orthorhombic ZrPdPt4 (space group No. 63) was studied in r2SCAN meta-GGA, where its stiffness matrix element C44 equals 102 GPa, its stiffness matrix element C55 equals 116 GPa and its stiffness matrix element C66 equals 120 GPa.